the reaction 2 Ru(chd)(CO)3(g) + 6 SiH3Cl(g) → Ru2Si3(s) + 2 chd(g) + 3 SiCl2(g) + 6 CO(g) + 9 H2(g), chd: 1,3-cyclohexadiene / ωB97M-V with measured sublimation enthalpies and rev-vdW-DF2's formation energy of the solid (remark: this method missed its lab check) / ΔrH(298 K): 3.21 eV
beta-Si3N4, Au interstitial, charge -2, spin 1/2, about Cs symmetry, nucleus: Si with 4 N at 1.74 to 1.79 Å, 2.92 Å from the atom with the most spin / DD-PBE0 on HSE06 geometries (remark: this charge is never the stable one) / atomic spin population (Voronoi partitioning): 0.007 electrons
fcc Al Σ5(210)[001] STGB (Ga on a host site at the boundary), 0.18 nm² of boundary per Ga atom, tensile test along the boundary normal at T = 0 K, in-plane lattice constants held fixed, 32-site bicrystal, shortest in-plane dimension 4.0 Å, boundary separation 15 Å / RPBE (remark: not checked against measurements; usually a few % past an instability) / theoretical tensile strength (peak normal stress): 6.4 GPa
ZrCp(NMe2)3 adsorbed on Si(100)-(2×1), with one OH and one H on each dimer, and every OH on the same side of the row, molecularly adsorbed at 0.85 per nm² / r2SCAN+rVV10 (remark: at best metastable, as a reacted form is lower in r2SCAN+rVV10) / energy cost of deforming the surface to its adsorbed geometry: 0.34 eV / adsorbate distortion energy: 0.14 eV / interaction energy of the deformed adsorbate and surface: -1.49 eV / non-local van der Waals contribution to the adsorption energy: -0.57 eV
TiAl [P4/mmm], free-standing 0.45 nm diameter [001] nanowire, indices of the four-atom cell, 4 atoms per repeat, as Al2Ti2 / DFT (r2SCAN) (remark: magnetic here, unlike the bulk, perhaps spuriously) / mean relative bond-length change Δd/d0 on relaxing the ideal bulk-truncated structure: -6.2 % / maximum wire width measured from nucleus to nucleus: 2.6 Å
cubic Y2O3 [Ia-3], Pt interstitial / G0W0 from r2SCAN + r2SCAN relaxation energies (remark: a lower state may be missing; spin-orbit coupling matters here, and is left out; less sure for a partly filled d or f shell; an unsure finite-size correction; a charge may not be stable; the host's gap may be too narrow; not converged with the cell's size; not checked against measurements) / (+3/+2) level relative to the valence band maximum: 1.59 eV
a-InGaZnO4 (low density, 5.24 g/cc), Ga atom (bonded to 4 O; 3.48 Å from the defect) at interstitial H (charge +1; as a hydroxyl; nearest metals Ga at 2.4 Å, Ga at 2.5 Å, Ga at 2.5 Å, Ga at 2.6 Å and Zn at 2.8 Å) / DFT (r2SCAN) (remark: such values missed their lab check; a learned potential made the glass; the sign means little, as η is near 1) / ⁷¹Ga C_Q: -19.5 MHz / EFG asymmetry parameter η: 0.94
amorphous In-Ga-Zn oxide (In:Ga:Zn = 5:1:3), O atom (bonded to 1 In and 3 Zn; 3.41 Å from the defect) at an O vacancy holding two H (charge 0; as two H on metals; the missing O was bonded to 3 In and 1 Zn; nearest metals In at 2.0 Å, In at 2.5 Å, Zn at 2.5 Å, In at 2.7 Å and In at 2.8 Å) / DFT (r2SCAN) (remark: not checked against measurements; a learned potential made the glass; includes a lasting rearrangement of the glass; with the core hole its sign may differ) / ΔEB(O 1s, initial state) with respect to the pristine-film O average: 0.09 eV / initial-state O 1s core-level binding energy shift relative to the same atom in the defect-free structure: 0.34 eV
(01-12) surface of α (corundum, R-3c) Al2O3, with water at a chemical potential of -1.5 eV from a free molecule's energy at 0 K, lowest termination found / r2SCAN+rVV10 (remark: this method missed its lab check) / surface energy: 1.71 J/m²
beta-Ga2O3 [C2/m], Si on Ga's site next to a vacancy of Ga, charge -1, spin 1/2, on the Ga site with 4 O at a mean 1.84 Å and the Ga site with 4 O at a mean 1.84 Å, about Cs symmetry, nucleus: Ga with 4 O at 1.83 to 1.87 Å, 4.14 Å from the atom with the most spin, mean of 2 alike / r2SCAN on HSE06 geometries (remark: this charge is never the stable one; the sign means little, as η is near 1) / e²qQ/h for ⁶⁹Ga: 15.8 MHz
formation of Ni(CH3C(O)CHC(CH2)O)(acac)* and H* from Ni(acac)2* on Ni(111), acac: acetylacetonate / RPBE//rev-vdW-DF2 / energy of the activated complex relative to the reactant in the gas phase: 1.96 eV
α-cristobalite SiO2(101) with 4.9 OCH3 per nm², reaction OMe* + BuSH → SBu* + MeOH (BuSH = butanethiol), 1.63 nm² cell, gas at 10 Pa / transition-state theory on ωB97M-V//r2SCAN+rVV10 (remark: not checked against measurements) / Arrhenius activation energy of the gaseous product's desorption step, 250 °C: 0.31 eV / base-10 logarithm of the product desorption rate constant in s⁻¹ at 250 °C: 12.6
O(2×1)/Mo(110) with threefold-hollow adsorption at θ_O = 0.5, surface Mo atom (bonded to O and 10 Mo, and to C of the adsorbate; 1.0 Å below the adsorbate-free surface's top heavy atom; one of 2 alike) beside reacted Mo(CO)6 (split into C5MoO5 (on Mo and O) and CO (on Mo)), at a coverage of 0.89/nm² / r2SCAN on r2SCAN+rVV10 geometries (remark: other products may be lower) / ground-state Bader charge of Mo: 0.59 e / Bader charge on Mo in the core-hole state, including the charge of the hole: 0.14 e / range (max − min) of Mo 3d5/2 shifts over like atoms in the initial-state approximation: 0.08 eV
the aqueous cleavage of the Si-N bond of Si(NH2)2F-NHSiH3 (a cluster model of silicon nitride) by NH2OH (by its O), 3 further explicit waters, etchant at 1 mol/L, associative path / ωB97M-V/SMD//B3LYP-D4 (remark: this method missed its lab check) / Gibbs free energy of the reactant complex relative to the separated reactants at 25 °C: 23.1 kJ/mol / Gibbs free energy of the first transition state (Si-O bond formation) relative to the separated reactants at 25 °C: 41.8 kJ/mol / relative Gibbs energy of intermediate 1 (adduct, 25 °C, separated reactants = 0): 32.0 kJ/mol / G(TS2) − G(separated reactants) for H transfer at 25 °C: 35.3 kJ/mol / free energy of intermediate 2 (an adduct) with respect to the isolated reactants at 25 °C: 33.7 kJ/mol / Gibbs free energy of the third intermediate (adduct) relative to the separated reactants at 25 °C: -22.1 kJ/mol
elementary step HCl(ads) + O(ads) → OH(ads) + Cl(ads) on W(110) / harmonic transition-state theory on optB88-vdW//rev-vdW-DF2 (remark: the same calculation in rev-vdW-DF2 missed its lab check on barriers; no saddle, as the path falls straight to the products) / log10(kf/s⁻¹) at 200 °C, per site at unit coverages: 13.0 / log10(kf/s⁻¹) at 300 °C, per site at unit coverages: 12.9 / log10(kf/s⁻¹) at 400 °C, per site at unit coverages: 12.6 / log₁₀(k_−1/s⁻¹), reverse step, per site with θ = 1 for each reacting adsorbate, T = 300 °C: 5.9
CH2CO* → CH2* + CO* on Ru(10-15) / non-spin-polarized r2SCAN+rVV10//rev-vdW-DF2 (remark: the same calculation in rev-vdW-DF2 missed its lab check; these minima needn't be the lowest) / forward barrier height from the neighboring reactant-side minimum to the saddle point: 0.248 eV / reverse activation energy relative to the adjacent product-side local minimum: 1.122 eV
TiNi2Cu [Pmmn], a < b setting / DFT-PBEsol (remark: not checked against measurements) / ρ₀λ product along a (constant mean free path approximation): 8.91 ×10⁻¹⁶ Ω m² / b-axis ρ₀λ figure of merit in the constant-mean-free-path approximation: 9.88 ×10⁻¹⁶ Ω m² / resistivity–mean free path product for transport along c, constant-λ approximation: 22.2 ×10⁻¹⁶ Ω m² / ρλ averaged over directions at constant λ: 11.6 ×10⁻¹⁶ Ω m²
Si3Ge (space group P-4m2) with 4.17% of the Si atoms replaced by As (1.5×10²¹ cm⁻³), ordered alloy, periodic array of neutral dopants, site beside 2 Si and 2 Ge, at the undoped r2SCAN lattice, site symmetry mm2, no spin-orbit coupling / TASK on r2SCAN geometries (remark: not checked against measurements; another form is close in energy, and other methods may prefer it) / shift of the valence band maximum on doping, referenced to the host atomic cores: -0.109 eV / VBM spectral weight: 98 % / As contribution to the valence band maximum: 3.2 % / host-core-aligned shift of the conduction band minimum (CBM) with doping: -0.097 eV / retained spectral weight at the conduction band minimum (CBM): 98 % / As contribution to the conduction band minimum: 3.0 %
the gas-phase reaction Sc(dmae)3 → Sc(dmae)2 + dmae, dmae: 2-dimethylaminoethoxo / r2SCAN-D4//PBE0-D3(BJ) (remark: not checked against measurements; the functionals disagree widely) / bond-breaking enthalpy at 298 K: 480.1 kJ/mol
amorphous HfO2 with 6.7 OH/nm², reaction O-H* + HfCp2Cl2 → O-Hf(C5H5)Cl2* + CpH (HfCp2Cl2 = dichlorobis(cyclopentadienyl)hafnium) at a full inhibitor layer of aniline (bound by aniline + OH* → C6H6N* + H2O; 4.2 per nm²), less one molecule per cell,, lateral cell area: 1.19 nm² / optB88-vdW//r2SCAN+rVV10 (remark: not checked against measurements; from a constrained structure, not a true saddle; one patch of a glass that a learned potential made) / TS energy relative to separated reactants: 1.26 eV / energy barrier with respect to the adsorbed state: 2.37 eV / change in transition-state energy due to the inhibitor (inhibited − uninhibited, most favorable site on each): 1.99 eV
H_i defect in amorphous Ga-Zn oxide, cation ratio Ga:Zn = 1:1, in charge state -1, bonded as H–O(Zn)2 with O–Zn distances 1.89, 1.97 Å, next O 1.81 Å from H / DFT (r2SCAN) (remark: a learned potential made the glass; this method's wavenumbers just missed their lab check) / harmonic O-H stretching frequency: 3369 1/cm / R_O-H: 0.984 Å / H Bader charge: 0.61 e
a-Al2O3/a-InGaZn4O7 stack, O atom (bonded to 1 Al at 1.71 Å and 2 Zn at 1.90 to 1.93 Å; 4.3 Å from the defect's centre; 0.1 Å into the amorphous Al2O3 from the interface) at an O vacancy with 2 N in place of 2 O beside it (charge 0; 1.3 Å into the amorphous Al2O3 from the interface) in a stack / PBEsol ΔSCF on HSE06 geometries (remark: atoms' shifts narrowly missed their lab check; one small model of the interface; includes a wider rearrangement of the stack; atoms move off their sites; includes this model's interface dipole) / O 1s chemical shift from the average binding energy in the bulk-like region of the amorphous InGaZn4O7 in the absence of the defect: -0.50 eV / O 1s binding energy shift due to initial-state effects, relative to the line averaged over the interior of the amorphous InGaZn4O7 before the defect is introduced: -1.25 eV / final-state shift ΔEFS(O 1s) vs. the mean line inside a-InGaZn4O7 without the defect: 0.75 eV
pristine Cu(111), methoxo(methyl)bis(methylcyclopentadienyl)hafnium adsorbed on a full inhibitor layer of pyridine (bound by pyridine → C5H4N* + ½ H2; 4.7 per nm²), less one molecule per cell,, lateral cell area: 1.48 nm² / optB88-vdW//r2SCAN+rVV10 (remark: not checked against measurements) / molecular adsorption energy (negative if bound): -1.22 eV
α-quartz GeO2 [P3121], Zr on Ge's site, in the growth that favours it most, with chemical potentials relative to the elements of -6.26 eV for Zr and 0 eV for Ge / r2SCAN with HSE06 band edges + a polaron self-interaction correction (remark: not checked against measurements) / defect formation energy of the +1 charge state for EF at the valence band edge: 0.48 eV